DFT results

r2SCAN+rVV10 run on Ni(111) on BaSO4(001) (baryte structure) (remark: this method failed a lab check: a work of adhesion's change between two substrates) finished: interfacial cleavage energy = 0.57 J m-2, adhesion energy Wad (capped at twice the metal's surface energy) = 0.57 J m-2, Young's contact angle = 140 deg
r2SCAN+rVV10 run on nickel monoaluminide (110)/yttrium monosilicide (010) finished: interfacial cleavage energy = 2.23 J m-2, adhesion energy Wad (capped at twice the metal's surface energy) = 2.23 J m-2, Young's contact angle = 83 deg, interface spacing = 2.37 Å
r2SCAN+rVV10 run on cobalt monosilicide (110) on BST50(100) [perovskite (110)] (remark: this method failed a lab check: work of separation) finished: work of separation (WoS) = 1.39 J m-2
r2SCAN+rVV10 run on Pnma YF3(010) on F-43m BeSe(110) finished: work of separation (WoS) = 0.54 J m-2, shortest distance across the interface = 1.55 Å, interface dipole barrier = -1.41 eV
r2SCAN+rVV10 run on tantalum(110)/Ti-terminated titanium tin carbide (0001) finished: interfacial cleavage energy = 4.66 J m-2, adhesion energy Wad (capped at twice the metal's surface energy) = 4.66 J m-2, Young's contact angle = 51 deg, interface spacing = 2.46 Å
r2SCAN+rVV10 run on iridium(111)/Sc-terminated scandium diboride (0001) (remark: this method failed its lab check) finished: interfacial cleavage energy = 5.39 J m-2, adhesion energy Wad (capped at twice the metal's surface energy) = 5.39 J m-2, Young's contact angle = 31 deg
r2SCAN+rVV10 run on Pm-3m YPt3(110) on Pm-3m FeNi3(110) finished: work of separation (WoS) = 4.36 J m-2, shortest distance across the interface = 2.40 Å, CPD = 0.61 eV
r2SCAN+rVV10 run on lithium oxide (111) on NbBO4(100) finished: work of separation (WoS) = 1.45 J m-2, shortest distance across the interface = 1.74 Å, interface dipole barrier = -4.69 eV